First-principles data

Ba2Ga2O5 (Imma) / DFT-r2SCAN / number of electrons in occupied 5p states per Ba atom 5.8 / centroid of the occupied Ba 5p PDOS (E_VBM = 0) -10.22 eV / number of electrons in occupied 4s states per Ga atom 0.5 / centroid of the occupied Ga 4s PDOS (E_VBM = 0) -5.77 eV / number of electrons in occupied 4p states per Ga atom 0.8 / centroid of the occupied Ga 4p PDOS (E_VBM = 0) -3.39 eV
KNF6 (R-3m) / DFT-r2SCAN / electron DOS mass mde 1.5 m0 / Nc at 300 K 4.6e+19 cm⁻³ / E_CB2 − E_CB1 3.75 eV / effective mass of holes 6.6 m0 / m*_DOS,h 16 m0 / effective density of states in the valence band at 300 K 1.6e+21 cm⁻³
Cu8Au4Ge (Pmm2) / DFT-r2SCAN / R at λ = 450 nm 61 % / R at λ = 550 nm 68 % / R at λ = 633 nm 75 % / R at λ = 650 nm 77 %
Cs2NaOs3O12 (R-3m) / DFT-r2SCAN / shortest Os–O distance 1.77 Å / shortest Na–O distance 2.27 Å / shortest Cs–O distance 3.24 Å
ScZr5N6 (C2/m) / DFT-r2SCAN / Re εr at 633 nm wavelength -12 / absorptive part ε2 of the complex permittivity for 633 nm light 1.4
NiBi (Cmcm) / DFT-r2SCAN / bulk modulus K 97 GPa
Hf3FeGa3Ge2 (P-62m) / DFT-r2SCAN / electric field gradient Vzz at Hf -5.44 ×10²¹ V/m² / Hf quadrupolar asymmetry parameter ηQ 0.03 / Hf NQCC (absolute value) 443 MHz / highest ν_NQR(Hf) 95.0 MHz / electric field gradient Vzz at Fe -0.45 ×10²¹ V/m² / Fe quadrupolar asymmetry parameter ηQ 0.86
K2Na2F5 (C2/m) / DFT-r2SCAN / E_form -2.58 eV per atom
RhI3 (R-3) / r2SCAN+rVV10 / E_form -0.35 eV per atom; vs lab value: RhI3 (C2/m): formation enthalpy -40 kcal/mol (298 K)
Na2ZnAsH (P2_1/m) / DFT-r2SCAN / avg. Bader charge (Na) 0.83 e / avg. Bader charge (Zn) 0.46 e / avg. Bader charge (As) -1.49 e / avg. Bader charge (H) -0.63 e
WRh6Sb (P4/mmm) / DFT-r2SCAN / average interband ε₂ between 800 and 2500 nm 45
Co4Ni4Pt (I4/mmm) / DFT-r2SCAN / single-crystal elastic constant C11 391 GPa / single-crystal elastic constant C12 100 GPa / single-crystal elastic constant C13 186 GPa / single-crystal elastic constant C33 307 GPa / single-crystal elastic constant C44 147 GPa / single-crystal elastic constant C66 57.6 GPa